DFT results

We ran DFT-HSE06 on CaAl2Te4 (P-42m) and found that its formation enthalpy is -0.84 eV/atom.